Computed values

r2SCAN+D3(BJ) predicts that BiSb3P4Te4 (P1, No. 1) has a volume of 31.6 Å³/atom.
HSE06+BSE gives SrMg2Ta2O8 (R3m, No. 160) a refractive index at 589 nm with excitons of 1.957.